PBEsol run on CdCr2VO6 in R3 finished: cell volume per atom = 10.2 Å³/atom